| crystal | symmetry | functional | largest lasting moment of a d shell in the paramagnet [μB] | largest instantaneous moment of a d shell [μB] |
|---|---|---|---|---|
| Fe3Sr4LiO12 | Im-3m | PBEsol+DMFT | 2.882 | 3.151 |